Calculated properties

HfZrN₂O in I4mm, No. 107 was studied in TPSSh (remark: doubtful: it includes the strain energy of another functional's geometry), where its energy of mixing from Zr2N2O and Hf2N2O in the I4/mmm structure equals 1.204 meV/atom.